| compound | symmetry | case | theory | remark | result |
|---|---|---|---|---|---|
| TaNb3P4 | Pm | +0.5% uniaxial strain along [001] | PBE | - | longest distance from Ta to its first shell of neighbours 2.650 Å; mean transverse strain -0.182 % |
| rubidium tin triiodide (RbSnI$_3$) | Pm-3m | - | RPBE | - | Poisson's ratio (Hill average) 0.296; longitudinal speed of sound in a polycrystal 2.428 km/s; transverse speed of sound in a polycrystal 1.306 km/s; elastic Debye temperature 115.7 K |
| Sn$_2$CuAu | R3 | - | PBE | - | formation energy -0.10 eV per atom |
| Cr$_4$Zn$_3$CdO$_{12}$ | Im-3 | - | r2SCAN | - | net magnetic moment 0.40 μB per atom |
| NbAl$_2$C$_3$ | Immm | - | PBE | - | formation energy 0.14 eV per atom |
| Ti$_3$HfSi$_4$ | Pmmm | under an applied pressure of 5 GPa | PBEsol | - | density of states within about 0.2 eV of the Fermi level 0.488 states/eV per atom |
| In$_2$ClBr | - | 2D slab, ε$_{biax}$ = +2% in plane | HSE06@PBE | doubtful | ionization potential 5.52 eV |
| Sn2Ge7Si | R3m | - | PBE | - | volume 25.9 Å³ per atom |
| RuCu2 | Fm-3m | - | WC | - | lowest optical phonon at the zone centre (negative if imaginary) 183.1 cm⁻¹ |
| half-Heusler titanium cobalt antimonide | - | [110] axis strained uniaxially by +1.2% | PBEsol | - | calculated band gap 1.05 eV |
| TaNbSe5 | Amm2 | at 1.5 GPa | PBEsol | - | longest distance from Se to its first shell of neighbours 2.631 Å; change in volume -2.334 % |
| HgCdSTe | P3m1 | - | PET-OMat-S (machine-learned potential) | - | bulk modulus 39 GPa |